Calculated properties

N2 O1 Ti2 (P1) by r²SCAN → modulus of rigidity (G) 115 GPa, Young's modulus (Y) 295 GPa